Simulation summary

Crystal; System; Method; Remark; Theoretical intrinsic coercivity from the steepest slope of the polarization-reversal path, forward [MV/cm]; Intrinsic switching field from the maximum slope of the energy path, backward [MV/cm]
polar orthorhombic (Pca21) Hf0.5Zr0.5O2 with Y on 3.12% of the cation sites and Ta on 3.12% of the cation sites; stress-free, one quasi-random Hf15Zr15YTaO64 cell, uniform polarization reversal with the polar and spacer layers swapping roles; DFT (LDA); "the same calculation in r2SCAN+rVV10 missed its lab check; another path to the same state is lower; real films switch at far lower fields"; 19.5; 19.6
polar orthorhombic (Pca21) Hf0.5Zr0.5O2 with In on 18.8% of the cation sites and compensating vacancies on 4.69% of the O sites; stress-free, one quasi-random Hf13Zr13In6O61 cell, uniform polarization reversal with the polar and spacer layers swapping roles; r2SCAN+rVV10; "this method missed its lab check; the polar phase is strongly distorted; a more distorted form of the stress-free polar phase is lower; real films switch at far lower fields"; 10.7; 8.1
Hf₀.₅Zr₀.₅O₂ in the polar orthorhombic Pca2_1 phase; (111) epitaxial film, biaxial strain of +1%, alloy modelled by one Hf₁₆Zr₁₆O₆₄ SQS, spatially uniform switching by oxygen transit through the metal planes, via Pbcm; DFT (LDA); "the same calculation in r2SCAN+rVV10 missed its lab check; real films switch at far lower fields"; 17.0; 17.2
polar orthorhombic (Pca21) Hf0.5Zr0.5O2 with Ge on 6.25% of the cation sites; (001) film at -1% biaxial strain, one quasi-random Hf15Zr15Ge2O64 cell, uniform polarization reversal with the polar and spacer layers swapping roles; DFT-PBEsol; "the same calculation in r2SCAN+rVV10 missed its lab check; real films switch at far lower fields"; 10.2; 9.8